Computed values

Within r²SCAN+SOC, the (0001) facet of alpha-quartz germanium oxide in No. 152 (13.3 Å thick) is found to have an electron affinity (EA) of 4.81 eV.
The (100) surface of HfGeO4 in Cmmm (13.1 Å film) was studied in optB88-vdW (remark: doubtful: it includes the strain energy of another functional's geometry), where its surface formation energy equals 1.08 J/m^2.